Computed values

r²SCAN+rVV10 run on bilayer of α-In2Se3-type In2S3 (fourfold side up) on α-In2Se3-type In2S3 (fourfold side down) with its upper layer shifted 5/12 of the cell's long diagonal from AbBcA AcBbA stacking, at +2% biaxial strain, sites lettered from the bottom, anions in capitals, AbBcA BaCcB is at 1/3 (remark: not checked against measurements) finished: stacking energy ΔE_stack relative to the AbBcA BaCcB registry = 12.92 meV per unit cell, interlayer gap Δz between the interfacial atomic planes = 3.008 Å, electrostatic potential difference (vacuum above minus vacuum below) = -4.5 mV
optB86b-vdW run on bilayer of α-In2Se3-type In2Te3 (fourfold side up) on α-In2Se3-type In2Te3 (fourfold side down) midway between AbBcA BaCcB and AbBcA CbAaC stacking, site letters run upward through the stack, cations lowercase and anions uppercase (remark: not checked against measurements; a layer's own planes slip at some shifts, so it may keep its form only by symmetry; a layer's own planes begin to slip between the stable stackings; sensitive to the choice of valence shells) finished: stacking energy ΔE_stack relative to the AbBcA BaCcB registry = 33.25 meV per unit cell